Simulation summary

DFT (LDA) gives Cu$_{2}$NiGe in Pmmn, orthorhombic a cell volume per atom of 11 Å³ per atom.
r²SCAN+rVV10 gives PbVO$_{3}$(OH) in P$\bar{1}$, triclinic a density of 5.60 g cm⁻³ and an energy of cohesion of 5.06 eV/atom.